{"formula": "potassium orthogermanate (K4GeO4)", "sg": "P-1, #2", "xc": "r2SCAN", "dimensionless Fröhlich coupling strength for electrons": 3.29, "polaron binding energy E_pol (electron) [meV]": 138, "e⁻ polaron eff. mass [m0]": 0.93, "mean polar LO phonon energy [meV]": 40}
{"formula": "Ba4MgSi2N6", "sg": "Fddd, #70", "xc": "r2SCAN", "dimensionless Fröhlich coupling strength for electrons": 2.54, "polaron binding energy E_pol (electron) [meV]": 110, "e⁻ polaron eff. mass [m0]": 1.5, "mean polar LO phonon energy [meV]": 42}
{"formula": "SrAs2O4", "sg": "C2, #5", "xc": "r²SCAN+rVV10 and r²SCAN", "dimensionless Fröhlich coupling strength for electrons": 4.03, "polaron binding energy E_pol (electron) [meV]": 223, "hole–LO-phonon Fröhlich coupling αh": 5.12, "binding energy of the hole polaron [meV]": 296, "mean polar LO phonon energy [meV]": 52}
{"formula": "BaSn2Te3", "sg": "P-3m1, #164", "xc": "r²SCAN+rVV10 and r²SCAN", "dimensionless Fröhlich coupling strength for electrons": 0.939, "polaron binding energy E_pol (electron) [meV]": 13, "e⁻ polaron eff. mass [m0]": 0.25, "hole–LO-phonon Fröhlich coupling αh": 0.897, "binding energy of the hole polaron [meV]": 12, "polaron mass for holes [m0]": 0.22}